discandium carbide in P-3m1, trigonal by SOGGA → density of states within about 0.4 eV of the Fermi energy 0.814 states/eV per atom
CuSF in C2/m by r2SCAN+D3(BJ) (remark: doubtful) → lattice parameter a 4.693 Å
Nd2CdHg in P4/mmm, 1 + 1 superlattice by HISS (remark: doubtful: the cells may be in different spin or electronic states, so their differences needn't come from the stated change) → density of states within about 0.4 eV of the Fermi energy 0.638 states/eV per atom, spin polarization near the Fermi level 16.49 %, largest on-site spin moment 3.322 μ_B
TiVN2 in P-3m1, trigonal, (3,3) superlattice by PBEsol+DMFT → largest screened d-shell local moment in the paramagnetic phase 0.921 μ_B, largest instantaneous d-electron local moment 1.976 μ_B, quasiparticle mass enhancement factor m*/m_b 1.837
IrCd2Sn2 in Aea2, orthorhombic, (1,1) superlattice by PET-OMat-S (machine-learned potential) → Debye temperature derived from elastic moduli 115.8 K
In4SeS in Amm2 by HSE12s → density of states within about 0.4 eV of the Fermi energy 0.209 states/eV per atom
Y2Pt4PbGe in P-6m2, hexagonal, (2,2) superlattice by PET-OMat-S (machine-learned potential) → V/N 20.3 Å^3/atom
cadmium germanium nitride in I-42d, tetragonal by HSE06 → V/N 13.0 Å^3/atom
Ir4SiGe in Pmc21, orthorhombic, (1,1) superlattice by optB86b-vdW → calculated bandgap energy 0.00 eV
UAs2O6 in C2/m by r2SCAN+D3(BJ) → formation enthalpy -2.14 eV atom⁻¹
Zr6Al2BC in Fm-3m, 1 + 1 superlattice by r2SCAN → calculated bandgap energy 0.00 eV
TiCo2Rh in P4/mmm, tetragonal by PBEsol → V/N 11.9 Å^3/atom
HfTiIr2 in Pmma, 2 + 2 superlattice by r2SCAN → mean Ti–neighbor distance (12 nearest neighbors) 2.818 Å
VSe2H, two-dimensional crystal, bilayer, 180° twist, Se on top of H by MACE-MPA-0+D3(BJ) (machine-learned potential) → interlayer binding energy of the bilayer 0.514 J m-2
Ag2CuNiIn4 in P-6m2, hexagonal, (1,1) superlattice by MACE-MPA-0 (machine-learned potential) → VRH shear modulus G 8.72 GPa, VRH-averaged elastic modulus E 25.00 GPa, second-order elastic constant C11 64.19 GPa, second-order elastic constant C12 58.93 GPa, second-order elastic constant C13 54.47 GPa, second-order elastic constant C33 120.9 GPa
Ni2CuPb in Pmmn, orthorhombic by r2SCAN → lattice parameter a 4.321 Å, b 5.485 Å, lattice constant c 4.665 Å, mass density 11.66 g/cm^3, avg. NN distance r_NN 2.546 Å, mean Cu–neighbor distance (12 nearest neighbors) 2.706 Å